First-principles data

Compound	Symmetry	Functional	Remark	Mixing energy relative to SnGe5 and PbGe5 in the P3m1 structure [meV/atom]
PbSnGe10	Cm, no. 8	LDA	doubtful: it includes the strain energy of another functional's geometry	1.026